With r²SCAN on HSE06 geometries, we obtain for Ni on Mg's site in MgO [Fm-3m] (charge -1, spin 1/2, about D2h symmetry, nucleus: O with 5 Mg at 1.98 to 2.08 Å and 1 Ni at 2.26 Å, 2.26 Å from the atom with the most spin, mean of 2 alike) an eQV_zz/h at the ¹⁷O nucleus of -0.14 MHz and a Voronoi atomic spin population ρ of 0.004 electrons. Calculations on Li on Zn's site next to a vacancy of Se in zinc-blende ZnSe [F-43m] (charge +1, atom: Li with 3 Se at 2.42 Å, part of the defect) with HSE06 ΔSCF on r²SCAN geometries (remark: such values missed their lab check, which had only other elements) yield a Li 1s core-level binding energy shift relative to substitutional Li on the Zn site in charge state -1 of 1.42 eV. Calculations on a free-standing (111) film of 10 cation layers cut from polar orthorhombic (Pca21) Hf0.5Zr0.5O2 (polar axis c, Hf and Zr in alternate planes, with 4 H2O taken up on each face and 1 × (H⁺ taken off on the positive face and H⁺ added on the negative face) per 45 Å² cell) with r²SCAN+rVV10 (remark: not checked against measurements) yield a (d_7,8 − d$_{bulk}$)/d$_{bulk}$ for cation planes numbered from the +P face of 0.0 %, a (d_8,9 − d$_{bulk}$)/d$_{bulk}$ for cation planes numbered from the +P face of -0.1 % and a (d_9,10 − d$_{bulk}$)/d$_{bulk}$ for cation planes numbered from the +P face of -0.3 %. With RPBE ΔSCF on r²SCAN+rVV10 geometries, we obtain for a surface Ta atom (bonded to 3 N, and to O and 2 C of the adsorbate; 0.1 Å above the adsorbate-free surface's top heavy atom) beside reacted Mo(CO)6 (split into C5MoO5 (on Ta) and CO (on Ta)) on bare θ-TaN(0001), ending in Ta (surface coverage 1.12 nm⁻²) (remark: its lab check passed, but had no case like this; the surface is metastable, as it has a lower form; its calibration, in a metal, may not carry over; other products may be lower) a Ta 4f7/2 BE (vs. E$_F$, one-point calibration to experiment) of 23.44 eV.